r2SCAN+U run on triclinic CaCr₂(P₂O₇)₂ (P1, triclinic) finished: second-order elastic constant C24 = 1.8 GPa, second-order elastic constant C25 = 8.9 GPa, second-order elastic constant C26 = 23.3 GPa, second-order elastic constant C34 = 19.1 GPa, second-order elastic constant C35 = 13.0 GPa, second-order elastic constant C36 = -15.1 GPa